Compound	Symmetry	Theory	Highest e31,f of a substrate-clamped film [C/m²]	Highest thin-film figure of merit for energy harvesting (e31,f²/ε) [GPa]
potassium borohydride (KBH₄)	F-43m	GGA-PBEsol	0.16	0.7
KV₃O₆(SeO₃)(TeO₃)	P6₃	r²SCAN	0.21	0.5